Computed values

compound & case & theory & remark & core-level C 1s binding-energy shift (relative to C bonded to 2 F and C in gaseous C4F6) [eV] \\
\hline
amorphous SiO2 with a surface OH density of 4.1 nm⁻² & C atom (in a molecule with no bond to the surface; bonded to 2 F and C; one of 2 alike) of intact adsorbed hexafluorobutadiene, adsorbed at an areal density of 0.69/nm² & PBEsol ΔSCF on r2SCAN+rVV10 geometries & not checked against measurements; one small patch, and a learned potential made the glass; the surface is metastable, as it has a lower form & -0.70 \\